## InGaZnO4 (R3m) with W on 6.25% of the Zn sites (7.7×10²⁰ cm⁻³), crystal with Ga and Zn in separate layers, periodic array of neutral dopants, at the undoped r2SCAN lattice, site symmetry 3m, no spin-orbit coupling
DFT (r2SCAN) results
remark: not checked against measurements
centre energy of the second-lowest majority-spin W d band in the conduction band relative to E$_v$: 4.45 eV
lowest energy of the second-lowest majority-spin W d-like level lying in the conduction band, measured from the valence-band maximum: 4.38 eV
top of the next-to-lowest majority-spin-channel W d band inside the conduction band, referenced to the VBM: 4.48 eV
occupied fraction of the second-lowest majority-spin W d-like level in the CB: 0.0 %
percentage of the second-lowest majority-spin W d level in the conduction band residing on the W atom: 57 %

## MgZnO$_2$(Pmc21):W_Zn 6.25%, 1.3×10²¹ cm⁻³, ordered alloy, periodic array of neutral dopants, at the undoped r2SCAN lattice, site symmetry 1, no spin-orbit coupling
DFT (r2SCAN) results
remark: not checked against measurements; another form is close in energy, and other methods may prefer it
centre energy of the second-lowest majority-spin W d band in the conduction band relative to E$_v$: 4.70 eV
lowest energy of the second-lowest majority-spin W d-like level lying in the conduction band, measured from the valence-band maximum: 4.57 eV
top of the next-to-lowest majority-spin-channel W d band inside the conduction band, referenced to the VBM: 4.96 eV
occupied fraction of the second-lowest majority-spin W d-like level in the CB: 0.0 %
percentage of the second-lowest majority-spin W d level in the conduction band residing on the W atom: 48 %

## MgZnO2 (Pmc21) with W on 12.5% of the Zn sites (2.6×10²¹ cm⁻³), ordered alloy, periodic array of neutral dopants, at the undoped r2SCAN lattice, site symmetry m, no spin-orbit coupling
HSE06 on r2SCAN geometries results
remark: not checked against measurements; the host is distorted throughout the cell; another form is close in energy, and other methods may prefer it; the valence band edge is ill-defined
centre energy of the second-lowest majority-spin W d band in the conduction band relative to E$_v$: 7.68 eV
lowest energy of the second-lowest majority-spin W d-like level lying in the conduction band, measured from the valence-band maximum: 7.24 eV
top of the next-to-lowest majority-spin-channel W d band inside the conduction band, referenced to the VBM: 8.29 eV
occupied fraction of the second-lowest majority-spin W d-like level in the CB: 0.0 %
percentage of the second-lowest majority-spin W d level in the conduction band residing on the W atom: 37 %